rev-vdW-DF2 gives an adlayer of atomic I on Al-terminated RuAl(100) (1.07 nm² cell) an eΦ at an adsorbate coverage of 3.7 per nm² of 4.81 eV, an average Bader charge per adsorbate at a coverage of 3.7 nm⁻² of -0.72 e, an eΦ at an adsorbate coverage of 4.7 per nm² of 4.91 eV, an average Bader charge per adsorbate at a coverage of 4.7 nm⁻² of -0.70 e, an eΦ at an adsorbate coverage of 5.6 per nm² of 4.94 eV and an average Bader charge per adsorbate at a coverage of 5.6 nm⁻² of -0.69 e.
PBEsol on rescaled r2SCAN geometries predicts that a suspended (111)-oriented film, 3.11 nm in thickness, of Ir [Fm-3m] (14 atomic planes, ordered array of 7.8 O adatoms per nm² on the upper surface) (remark: this method missed its lab check on elements' work functions) has a (Φ_top + Φ_bottom)/2 of 5.80 eV.
r2SCAN gives a free-standing 1.15 nm diameter [100] nanowire of RhSi [P213] (38 atoms per repeat, as Rh19Si19) (remark: this method missed its lab check on elements' work functions) a WF of 4.74 eV.
rev-vdW-DF2 gives Si-terminated TiSi(210) (lattice parameters b < c < a) covered with atomic fluorine (surface cell area 0.97 nm²) (remark: lies above a mixture of thinner and denser layers in rev-vdW-DF2) an eΦ at an adsorbate coverage of 12.3 per nm² of 5.10 eV and an average Bader charge per adsorbate at a coverage of 12.3 nm⁻² of -0.83 e.
rev-vdW-DF2 gives atomic Cl adlayer on N/Ti-terminated TiN(100) (surface cell area 1.07 nm²) an eΦ at an adsorbate coverage of 7.5 per nm² of 6.25 eV, an average Bader charge per adsorbate at a coverage of 7.5 nm⁻² of -0.49 e, an eΦ at an adsorbate coverage of 9.3 per nm² of 6.25 eV, an average Bader charge per adsorbate at a coverage of 9.3 nm⁻² of -0.45 e, an eΦ at an adsorbate coverage of 11.2 per nm² of 6.03 eV and an average Bader charge per adsorbate at a coverage of 11.2 nm⁻² of -0.45 e.
rev-vdW-DF2//r2SCAN+rVV10 predicts that Br-adsorbed Ru(0001) (θ = 7.9 Br/nm², initially adsorbate-free surface) (0.76 nm² surface cell) (remark: r2SCAN+rVV10 missed its lab check on level shifts) has a φ of 5.11 eV and a work function change relative to the unmodified surface of -0.13 eV.
r2SCAN+rVV10 predicts that single Nb adatom on free-standing pristine graphene (as adsorbed, periodic sheet model with 72 atoms) has an electron work function at the surface on the atom's side of 3.71 eV.
rev-vdW-DF2 gives an adlayer of SiF on Si-terminated PtSi(011) (axes b < a < c) (surface cell area 1.58 nm²) (remark: the surface itself rearranges) an eΦ at an adsorbate coverage of 10.8 per nm² of 6.40 eV and an average Bader charge per adsorbate at a coverage of 10.8 nm⁻² of 0.21 e.
PBEsol on rescaled r2SCAN geometries predicts that a suspended (101)-oriented film, 0.37 nm in thickness, of Mo2N [I41/amd] (6-atomic-layer slab with two Mo-terminated surfaces, each cleaved 0.94 Å above the underlying mixed Mo–N layer) (remark: this method missed its lab check on elements' work functions) has a WF of 3.91 eV.
rev-vdW-DF2 predicts that an adlayer of atomic O on Cu(111) (0.9 nm² cell) has an eΦ at an adsorbate coverage of 1.1 per nm² of 5.24 eV, an average Bader charge per adsorbate at a coverage of 1.1 nm⁻² of -0.94 e, an eΦ at an adsorbate coverage of 4.4 per nm² of 5.94 eV and an average Bader charge per adsorbate at a coverage of 4.4 nm⁻² of -0.92 e.
r2SCAN+rVV10 gives pseudomorphic Ti on bare cubic TaN(100) (1 monolayer) (remark: depends on the slab's thickness, as the crystal is unstable; a soft, vacancy-free slab, unlike the real crystal; the slab's layers can slide, which moves energies by 0.2 eV) a work function (WF) of 3.79 eV, a shortest interfacial bond length to substrate N of 2.09 Å, an average Bader charge of the first-layer atoms of 0.80 e, an absolute Hirshfeld spin moment per atom of the top layer of 0.73 μB and a top-layer d-band center, εd − EF of 0.90 eV.
rev-vdW-DF2 gives SiCl adsorbed on Mo(110) (surface cell area 1.12 nm²) (remark: at best metastable in rev-vdW-DF2) an eΦ at an adsorbate coverage of 0.9 per nm² of 5.14 eV, an average Bader charge per adsorbate at a coverage of 0.9 nm⁻² of -0.37 e, an eΦ at an adsorbate coverage of 12.5 per nm² of 5.07 eV and an average Bader charge per adsorbate at a coverage of 12.5 nm⁻² of -0.12 e.
rev-vdW-DF2 gives an adlayer of atomic I on Ni-terminated δ-Ni2Si(100) (axes b < a < c) (surface cell area 1.05 nm²) an eΦ at an adsorbate coverage of 6.7 per nm² of 4.99 eV, an average Bader charge per adsorbate at a coverage of 6.7 nm⁻² of -0.20 e, an eΦ at an adsorbate coverage of 7.6 per nm² of 5.16 eV and an average Bader charge per adsorbate at a coverage of 7.6 nm⁻² of -0.16 e.
RPBE on rescaled r2SCAN geometries gives a suspended 0.76 nm diameter [100]-oriented nanowire of W [Im-3m] (9 atoms in one repeat length) (remark: this method missed its lab check on elements' work functions) a WF of 4.15 eV.
rev-vdW-DF2 predicts that adsorbed CH3C on the Al/Ir-terminated (110) surface of IrAl (surface cell area 1.02 nm²) has an eΦ at an adsorbate coverage of 4.9 per nm² of 3.78 eV, an average Bader charge per adsorbate at a coverage of 4.9 nm⁻² of -0.65 e, an eΦ at an adsorbate coverage of 5.9 per nm² of 3.58 eV, an average Bader charge per adsorbate at a coverage of 5.9 nm⁻² of -0.66 e, an eΦ at an adsorbate coverage of 7.8 per nm² of 3.40 eV and an average Bader charge per adsorbate at a coverage of 7.8 nm⁻² of -0.69 e.
rev-vdW-DF2 predicts that SiCl adlayer on the Ru/Si-terminated RuSi(110) surface (CsCl structure) (surface cell area 0.97 nm²) has an eΦ at an adsorbate coverage of 9.3 per nm² of 5.11 eV, an average Bader charge per adsorbate at a coverage of 9.3 nm⁻² of 0.25 e, an eΦ at an adsorbate coverage of 10.3 per nm² of 5.50 eV and an average Bader charge per adsorbate at a coverage of 10.3 nm⁻² of 0.18 e.